Compound & Space group & Method & Result \\
\hline
Pb8S5SeTe2 & P2/m & PET-MAD-S 1.6 (machine-learned potential) & shear modulus (Hill average) 24.03 GPa; Young's modulus (Hill average) 62.06 GPa; Poisson's ratio (Hill average) 0.291; longitudinal speed of sound in a polycrystal 3.264 km/s; transverse speed of sound in a polycrystal 1.771 km/s; elastic Debye temperature 191.1 K \\
corundum-type vanadium trioxide & R$\bar{3}$c & r²SCAN-L & magnetic moment 0.80 μB/atom \\